Calculated properties

HSE06 hybrid DFT gives the point defect Ta_i in HfZrO4 (hafnium zirconium oxide) (Cmmm) a d_min(Ta–O), q = -2 of 2.18 Å and a d_min(Ta–O), q = -3 of 2.17 Å.